Computed values

- amorphous InGaZnO4 of low density (5.24 g/cm³), O atom (bonded to 1 In, 1 Ga and 1 Zn at 1.85 to 2.11 Å), defect-free, quenched sample 5: r2SCAN with semicore states (remark: such values missed their lab check; a learned potential made the glass) C_Q(¹⁷O) 5.59 MHz